Computed values

| formula | symmetry | case | functional | remark | result |
|---|---|---|---|---|---|
| Y2IrTe | R-3m | - | r2SCAN+rVV10 | - | net magnetic moment 0.0 μB/atom |
| Bi2Mg4O9 | P3c1 | - | hybrid DFT (HSE06) | - | theoretical least direct gap 2.46 eV; theoretical band gap with spin-orbit coupling 2.47 eV; density 6.37 g/cm³; energy above competing phases 36 meV/atom |
| LaYSiO4(CN2) | P21/c | - | DD-r2SCANH with spin-orbit coupling | - | excess of the least direct gap over the band gap by DD-r2SCANH 0.05 eV |
| Y3IrO6 | R-3 | - | hybrid DFT (HSE06) | - | net magnetic moment 0.0 μB/atom |
| SrCaGe | Pnma | gap: HSE06, wavelength: 589, thickness: 500 | r2SCAN with independent particles and HSE06's gap, where absorption reaches 1 per μm | - | photon energy at which absorption reaches 1 per μm 0.91 eV |
| rubidium fluosilicate (Rb2SiF6) | Fm-3m | - | r2SCAN+rVV10 | - | bulk modulus 26 GPa |
| TmCuMo2O8 | P2/c | - | DFT (r2SCAN) | - | bulk modulus 105 GPa |
| PrPt2Si(110) surface | Pnma | - | DFT (r2SCAN) | perhaps lowered by a distortion | surface energy 1.2 J/m2 |